Calculated properties

[r2SCAN+rVV10] m-HfO₂ (100) slab in vacuum (P21/c, 6 cation layers), at -1.5% biaxial strain, bare (remark: not checked against measurements): average bond length in cation layer 1 from the surface (averaged over both surfaces) = 2.071 Å, average bond length in cation layer 2 from the surface (averaged over both surfaces) = 2.112 Å, average bond length in cation layer 3 from the surface (averaged over both surfaces) = 2.116 Å